Simulation summary

clean (110) surface of RuAl, surface Ru atom (bonded to 6 Al and 4 Ru, and to 2 Cl of the adsorbate; 0.2 Å above the adsorbate-free surface's top heavy atom) beside reacted MoCl5 (split into Cl4Mo (on Al and Ru) and Cl (on Al and Ru)), at a coverage of 1.00/nm²
functional: PBEsol ΔSCF on r2SCAN+rVV10 geometries
remark: its lab check passed, but had no case like this; other products may be lower
Ru 3d5/2 chemical shift referenced to the substrate's own Ru 3d5/2 line: 0.13 eV